* GaY2Ge (space group #38): SCAN density of states within about 0.2 eV of the Fermi level 0.611 states/eV per atom, mean Fermi velocity 3.699 10⁵ m/s
* dinickel phosphide (Ni2P) (space group #225): r2SCAN meta-GGA formation energy -0.5 eV per atom; vs experimental value: Ni2P (P-62m): formation enthalpy = -44 kcal/mol (298 K)
* Pd3WTi2Ge3 (space group #38): DFT (PBEsol) (remark: without LO-TO splitting) highest zone-center phonon 277 cm⁻¹
* CuLaMgP2 (space group #156), ε_biax = -0.8% in the (11-20) plane: PBEsol+D3(BJ) volume 19 Å³ per atom
* hcp Mg (space group P63/mmc), -3.6% uniaxial strain along [11-20], other dimensions held: DFT (PBEsol) (remark: doubtful) energy relative to the unstrained cell 6.200 meV/atom
* Ga5P4Sb (space group #160): r2SCAN meta-GGA density 4.520 g/cm³, mean distance to the nearest neighbour 2.381 Å, lattice constant a 3.948 Å, lattice constant c 48.52 Å, mean distance from the Ga site to its 4 nearest neighbours 2.423 Å
* Ir6RuV (space group #123): DFT (PBEsol) elastic constant C33 603.9 GPa, elastic constant C44 281.3 GPa, Poisson's ratio (Hill average) 0.233, longitudinal speed of sound in a polycrystal 5.888 km/s, transverse speed of sound in a polycrystal 3.475 km/s, elastic Debye temperature 478.4 K
* Sr4AsBiO (space group #107): MACE-MPA-0+D3(BJ) (machine-learned potential) (remark: without LO-TO splitting) highest zone-center phonon 297 cm⁻¹
* K4SeSO6 (space group #156), ε_biax = -3% in the (0001) plane: r²SCAN+D3(BJ) lowest optical phonon at the zone centre (negative if imaginary) -60.47 cm⁻¹, mean electronic relative permittivity 2.518, long-wavelength refractive index (mean over directions) 1.587, birefringence (extraordinary less ordinary index) -0.041
* AuCu5 (space group #10): r2SCAN meta-GGA volume 13 Å³ per atom
* Zr2N2O (space group C2/m): AM05 volume 14 Å³ per atom
* HfSc2S4 (space group #65): SevenNet-0 (machine-learned potential) lowest optical phonon at the zone centre (negative if imaginary) 67.62 cm⁻¹
* CuNiTi4 (space group #123): r2SCAN meta-GGA lattice constant a 2.962 Å, lattice constant c 10.15 Å, density 5.853 g/cm³, mean distance to the nearest neighbour 2.644 Å
* V2IrC (space group R3m): PET-OMAD-S (machine-learned potential) volume 11 Å³ per atom
* Ca4Cl3FAt4 (space group I-42m): rVV10 volume 30 Å³ per atom
* C54-titanium disilicide, -1.2% uniaxial strain parallel to [100]: r2SCAN meta-GGA longest distance from Si to its first shell of neighbours 2.782 Å, mean transverse strain 0.155 %
* HgAg2GeTe4 (space group #82), ε_biax = -0.75% in the (001) plane: r2SCAN meta-GGA volume 32 Å³ per atom
* NaHTe (space group #11): DFT (PBEsol) elastic Debye temperature 131.4 K
* ZnRh2Ba2 (space group #166): HSE06 hybrid DFT lowest optical phonon at the zone centre (negative if imaginary) 25.57 cm⁻¹
* AgLaCaS3 (space group #11): r2SCAN meta-GGA formation energy -1.9 eV per atom
* Zn4Cu4As3P (space group I4mm): r2SCAN meta-GGA density of states within about 0.4 eV of the Fermi level 0.226 states/eV per atom
* Au3Cu2Ca (space group #191): r2SCAN meta-GGA density of states within about 0.2 eV of the Fermi level 0.385 states/eV per atom, Drude plasma energy (mean over directions) 6.112 eV, Drude plasma energy (in the basal plane) 5.471 eV, Drude plasma energy (along c) 7.224 eV, resistivity times mean free path, ρλ (mean over directions) 11.39 10⁻¹⁶ Ω m², resistivity times mean free path, ρλ (in the basal plane) 13.17 10⁻¹⁶ Ω m²
* Ag2LiMg4 (space group #166): SevenNet-0 (machine-learned potential) lowest optical phonon at the zone centre (negative if imaginary) 52.24 cm⁻¹
* B1 zirconium monocarbide, ε_biax = -3% in the (110) plane: MS2 computed band gap 0.0 eV
* Al2LiNaTe4 (space group #82): r2SCAN meta-GGA hole mass (harmonic mean over directions) 0.535 m_e
* Sn3GeS2Se6 (space group #156), -1.2% uniaxial strain parallel to [1-100]: r²SCAN+D3(BJ) volume 24 Å³ per atom
* MoSeTe (space group #156): rVV10 (remark: without LO-TO splitting) highest zone-center phonon 264 cm⁻¹
* RhLi3O4 (space group #65), +2% biaxial strain in (010), no Poisson relaxation: TASK largest spin moment on one atom 1.093 μB
* ZnCd3Se4 (space group #115): Stillinger-Weber (force field) elastic constant C44 32.76 GPa, Poisson's ratio (Hill average) 0.273, longitudinal speed of sound in a polycrystal 4.132 km/s, transverse speed of sound in a polycrystal 2.309 km/s, elastic Debye temperature 257.2 K
* Hg2Zn3CdS5Se (space group #8): r²SCAN+rVV10 formation energy -0.7 eV per atom
* CdPd5As (space group P4/mmm): HSEsol computed band gap 0.0 eV
* TiHfWO6 (space group #149): HISS volume 11 Å³ per atom